Q: What does HSE06 on r²SCAN geometries give for an O atom (bonded to 1 In, 1 Ga and 1 Zn; 3.39 Å from the defect) at an O vacancy holding one H (charge +1; as H on metal; the missing O was bonded to 2 Ga and 1 Zn; nearest metals Zn at 2.0 Å, Ga at 2.5 Å, Ga at 3.3 Å, In at 3.6 Å and In at 3.7 Å) in amorphous InGaZnO4 with a low mass density of 4.75 g cm⁻³ (remark: such values missed their lab check; a learned potential made the glass; includes a lasting rearrangement of the glass)?
A: The ¹⁷O quadrupolar coupling constant C_Q is 5.96 MHz.